Holes in C$_{4}$H$_{5}$LiO$_{2}$ (C2/c, monoclinic) was studied in HSE06 + spin-orbit coupling, where its Seebeck coefficient at 600 K (doping 1e+21 per cm³) equals 115 μV/K.